Calculated properties

Q: What does G0W0@r2SCAN (with r2SCAN's spin-orbit coupling added) give for PbSe$_{4}$Tl$_{2}$Zr (space group #15)?
A: The calculated minimum direct band gap (G0W0+SOC) is 1.84 eV and the calculated offset of the smallest direct gap above the band gap in G0W0 with SOC is 0.76 eV.

Task: estimate the G0W0@r2SCAN (with r2SCAN's spin-orbit coupling added) result for NaORb (space group #129).
Answer: calculated minimum direct band gap (G0W0+SOC) 4.57 eV and calculated offset of the smallest direct gap above the band gap in G0W0 with SOC 0.13 eV

Q: What does G0W0@r2SCAN (with r2SCAN's spin-orbit coupling added) give for AgGa$_{2}$LiTe$_{4}$ (space group #82)?
A: The calculated minimum direct band gap (G0W0+SOC) is 1.92 eV and the calculated offset of the smallest direct gap above the band gap in G0W0 with SOC is 0.00 eV.

Q: What does G0W0@r2SCAN (with r2SCAN's spin-orbit coupling added) give for AsPRu (space group #10)?
A: The calculated minimum direct band gap (G0W0+SOC) is 1.18 eV and the calculated offset of the smallest direct gap above the band gap in G0W0 with SOC is 0.51 eV.

Task: estimate the G0W0@r2SCAN (with r2SCAN's spin-orbit coupling added) result for Ba5Ta4O15 (space group P-3m1).
Answer: calculated minimum direct band gap (G0W0+SOC) 5.00 eV and calculated offset of the smallest direct gap above the band gap in G0W0 with SOC 0.01 eV

Task: estimate the G0W0@r2SCAN (with r2SCAN's spin-orbit coupling added) result for AgLuTe$_{2}$ (space group #156).
Answer: calculated minimum direct band gap (G0W0+SOC) 2.41 eV and calculated offset of the smallest direct gap above the band gap in G0W0 with SOC 0.55 eV

Q: What does G0W0@r2SCAN (with r2SCAN's spin-orbit coupling added) give for Cd5SeS4 (space group P21)?
A: The calculated minimum direct band gap (G0W0+SOC) is 2.25 eV and the calculated offset of the smallest direct gap above the band gap in G0W0 with SOC is 0.00 eV.

Q: What does G0W0@r2SCAN (with r2SCAN's spin-orbit coupling added) give for KSbZn (space group #194)?
A: The calculated minimum direct band gap (G0W0+SOC) is 1.29 eV and the calculated offset of the smallest direct gap above the band gap in G0W0 with SOC is 0.00 eV.

Q: What does G0W0@r2SCAN (with r2SCAN's spin-orbit coupling added) give for wurtzite InP (space group #186)?
A: The calculated minimum direct band gap (G0W0+SOC) is 1.44 eV and the calculated offset of the smallest direct gap above the band gap in G0W0 with SOC is 0.00 eV.

Task: estimate the G0W0@r2SCAN (with r2SCAN's spin-orbit coupling added) result for Cd$_{4}$Se$_{3}$Te (space group #121).
Answer: calculated minimum direct band gap (G0W0+SOC) 1.50 eV and calculated offset of the smallest direct gap above the band gap in G0W0 with SOC 0.00 eV

Task: estimate the G0W0@r2SCAN (with r2SCAN's spin-orbit coupling added) result for BiCa$_{3}$I$_{3}$ (space group #221).
Answer: calculated minimum direct band gap (G0W0+SOC) 2.39 eV and calculated offset of the smallest direct gap above the band gap in G0W0 with SOC 0.00 eV

Task: estimate the G0W0@r2SCAN (with r2SCAN's spin-orbit coupling added) result for BeSe$_{4}$Zn$_{3}$ (space group #215).
Answer: calculated minimum direct band gap (G0W0+SOC) 3.28 eV and calculated offset of the smallest direct gap above the band gap in G0W0 with SOC 0.00 eV

Task: estimate the G0W0@r2SCAN (with r2SCAN's spin-orbit coupling added) result for IrRbS$_{2}$ (space group #166).
Answer: calculated minimum direct band gap (G0W0+SOC) 2.35 eV and calculated offset of the smallest direct gap above the band gap in G0W0 with SOC 0.15 eV

Q: What does G0W0@r2SCAN (with r2SCAN's spin-orbit coupling added) give for Bi$_{2}$CaO$_{9}$Ta$_{2}$ (space group #36)?
A: The calculated minimum direct band gap (G0W0+SOC) is 4.63 eV and the calculated offset of the smallest direct gap above the band gap in G0W0 with SOC is 0.03 eV.

Q: What does G0W0@r2SCAN (with r2SCAN's spin-orbit coupling added) give for Mg$_{2}$O$_{3}$Zn (space group #164)?
A: The calculated minimum direct band gap (G0W0+SOC) is 6.05 eV.

Q: What does G0W0@r2SCAN (with r2SCAN's spin-orbit coupling added) give for ZnInAsSe (space group R3m)?
A: The calculated minimum direct band gap (G0W0+SOC) is 1.04 eV and the calculated offset of the smallest direct gap above the band gap in G0W0 with SOC is 0.00 eV.

Task: estimate the G0W0@r2SCAN (with r2SCAN's spin-orbit coupling added) result for Ag$_{2}$HgSSnTe$_{3}$ (space group #8).
Answer: calculated minimum direct band gap (G0W0+SOC) 0.31 eV and calculated offset of the smallest direct gap above the band gap in G0W0 with SOC 0.03 eV

Task: estimate the G0W0@r2SCAN (with r2SCAN's spin-orbit coupling added) result for LaOS (space group #64).
Answer: calculated minimum direct band gap (G0W0+SOC) 3.63 eV and calculated offset of the smallest direct gap above the band gap in G0W0 with SOC 0.57 eV

Q: What does G0W0@r2SCAN (with r2SCAN's spin-orbit coupling added) give for Ga$_{2}$GeN$_{4}$Zn (space group #31)?
A: The calculated minimum direct band gap (G0W0+SOC) is 3.48 eV and the calculated offset of the smallest direct gap above the band gap in G0W0 with SOC is 0.00 eV.

Q: What does G0W0@r2SCAN (with r2SCAN's spin-orbit coupling added) give for SSe$_{3}$Zn$_{4}$ (space group #160)?
A: The calculated minimum direct band gap (G0W0+SOC) is 2.73 eV and the calculated offset of the smallest direct gap above the band gap in G0W0 with SOC is 0.00 eV.

Task: estimate the G0W0@r2SCAN (with r2SCAN's spin-orbit coupling added) result for Ga$_{4}$Se$_{7}$Sr (space group #7).
Answer: calculated minimum direct band gap (G0W0+SOC) 3.01 eV and calculated offset of the smallest direct gap above the band gap in G0W0 with SOC 0.00 eV

Task: estimate the G0W0@r2SCAN (with r2SCAN's spin-orbit coupling added) result for O$_{6}$SbTlW (space group #46).
Answer: calculated minimum direct band gap (G0W0+SOC) 4.96 eV and calculated offset of the smallest direct gap above the band gap in G0W0 with SOC 0.16 eV

Task: estimate the G0W0@r2SCAN (with r2SCAN's spin-orbit coupling added) result for Ge$_{3}$Mg$_{2}$O$_{8}$ (space group #12).
Answer: calculated minimum direct band gap (G0W0+SOC) 6.62 eV and calculated offset of the smallest direct gap above the band gap in G0W0 with SOC 0.29 eV

Q: What does G0W0@r2SCAN (with r2SCAN's spin-orbit coupling added) give for CdCsLuTe$_{3}$ (space group #63)?
A: The calculated minimum direct band gap (G0W0+SOC) is 2.62 eV and the calculated offset of the smallest direct gap above the band gap in G0W0 with SOC is 0.05 eV.

Task: estimate the G0W0@r2SCAN (with r2SCAN's spin-orbit coupling added) result for MgSe$_{3}$Zn$_{2}$ (space group #44).
Answer: calculated minimum direct band gap (G0W0+SOC) 3.13 eV and calculated offset of the smallest direct gap above the band gap in G0W0 with SOC 0.00 eV

Task: estimate the G0W0@r2SCAN (with r2SCAN's spin-orbit coupling added) result for AgPN2 (space group I-42d, No. 122).
Answer: calculated minimum direct band gap (G0W0+SOC) 4.15 eV and calculated offset of the smallest direct gap above the band gap in G0W0 with SOC 0.74 eV

Task: estimate the G0W0@r2SCAN result for Al$_{17}$N$_{3}$O$_{21}$ (space group #1).
Answer: calculated minimum direct band gap (G0W0+SOC) 7.34 eV and calculated offset of the smallest direct gap above the band gap in G0W0 with SOC 0.02 eV

Task: estimate the G0W0@r2SCAN result for ilmenite MgO$_{3}$Ti.
Answer: calculated minimum direct band gap (G0W0+SOC) 5.93 eV and calculated offset of the smallest direct gap above the band gap in G0W0 with SOC 0.02 eV

Q: What does G0W0@r2SCAN (with r2SCAN's spin-orbit coupling added) give for Lu2O2S (space group P-3m1)?
A: The calculated minimum direct band gap (G0W0+SOC) is 4.74 eV and the calculated offset of the smallest direct gap above the band gap in G0W0 with SOC is 0.05 eV.

Task: estimate the G0W0@r2SCAN (with r2SCAN's spin-orbit coupling added) result for Bi$_{4}$O$_{7}$ (space group #2).
Answer: calculated minimum direct band gap (G0W0+SOC) 2.50 eV and calculated offset of the smallest direct gap above the band gap in G0W0 with SOC 0.15 eV

Task: estimate the G0W0@r2SCAN result for MgS (space group #216).
Answer: calculated minimum direct band gap (G0W0+SOC) 5.59 eV and calculated offset of the smallest direct gap above the band gap in G0W0 with SOC 0.00 eV

Q: What does G0W0@r2SCAN (with r2SCAN's spin-orbit coupling added) give for Ag$_{2}$CdSe$_{2}$SiTe$_{2}$ (space group #5)?
A: The calculated minimum direct band gap (G0W0+SOC) is 1.59 eV and the calculated offset of the smallest direct gap above the band gap in G0W0 with SOC is 0.00 eV.